Calculated properties

Al2Co [P-3m1]
functional: PBEsol
total magnetic moment per atom: 0.16 μB per atom

Pt2CoRh [C2/m], uniaxial strain ∥ [001]: +2%
functional: r2SCAN
near-Fermi-level density of states (DOS, window half-width ≈ 0.2 eV): 0.922 states/eV per atom
mean Fermi speed: 3.881 10⁵ m/s
spin polarization near the Fermi level: -35.82 %
largest atomic spin magnetic moment: 2.229 Bohr magnetons